DFT results

Calculations on a single Cr adatom at a B step (with a triangular microfacet) of Hf(0001) with GGA-PBEsol yield a distance to the nearest Hf atom (at the step's foot) of 2.58 Å and a magnitude of its Hirshfeld spin moment (at the step's foot) of 3.25 μB.